Calculated properties

Q: What does PET-MAD-S 1.6 (machine-learned potential) give for Hf1 N6 Nb1 Ti2 Zr2 [Amm2]?
A: The bulk modulus B0 is 224 GPa.

Task: estimate the DFT-r2SCAN result for a zinc substitutional on aluminum (Zn_Al) in Al1 La1 O3 [Imma] (12.5% Zn doping).
Answer: total spin magnetic moment of the cell 1 μB and highest spin magnetic moment among all atomic sites 0.114 μB

Task: estimate the DFT-PBEsol result for a gallium substitutional on silicon (Ga_Si) in Cd2 Ge1 O6 Si1 [R3] (substitution level 1/4).
Answer: total spin magnetic moment of the cell 1 μB and highest spin magnetic moment among all atomic sites 0.065 μB

Q: What does MS2 give for Al6 As4 P1 Sb1 [C222]?
A: The calculated largest Eg near the Fermi energy is 1.540 eV and the calculated highest occupied to lowest unoccupied eigenvalue gap is 1.540 eV.

Task: estimate the DFT-PBE result for a Cs2 F6 Ge1(110) slab [Fm-3m] (6.5 Å thick film).
Answer: average nearest-neighbour interatomic distance 2.114 Å, separation of the film's two opposite outermost atomic planes 5.419 Å and smallest interatomic separation 1.824 Å

Q: What does revPBE+D3(BJ) give for a neutral vacancy on the selenium sublattice (V_Se) in a sheet of Ga1 Se1 (periodic cell with 36 atoms)?
A: The ionization potential is 5.20 eV.

Task: estimate the DFT-PBEsol result for an atomically thin sheet of Al4 Nb3 Ta1 Te16.
Answer: enthalpy of formation -0.25 eV atom⁻¹

Task: estimate the PBE+D3(BJ) result for a neutral vacancy on the selenium sublattice (V_Se) in 1T-TiSe2 (biaxially strained by -3.6% in the (0001) plane, cell of 27 atoms).
Answer: average outward displacement of the defect's nearest neighbors 0.212 Å and maximum host-atom displacement 0.212 Å

Task: estimate the DFT-PBEsol result for Nb substituting for W in WPt2 [Immm] (1 in 9).
Answer: cell parameter a 2.766 Å, lattice parameter b 3.936 Å, length of lattice vector c 8.287 Å, average of the 12 shortest interatomic distances from the doping site 2.778 Å and volumetric strain based on volume per atom 0.453 %

Q: What does DFT-PBE give for a Ga1 In1 O3(0001) slab [R-3] (4.7 Å thick film)?
A: The conduction band minimum below the vacuum level is 3.79 eV.

Q: What does HSE06+D3(BJ) give for LiF [Fm-3m]?
A: The calculated Eg^dir is 12.34 eV.
As measured, it has a band gap of 13.6 eV (NaCl structure).

Task: estimate the DFT-PBE result for an As1 In3 P1 Sb1(100) slab [Imm2] (11.1 Å thick film).
Answer: surface energy σ 0.42 J m⁻²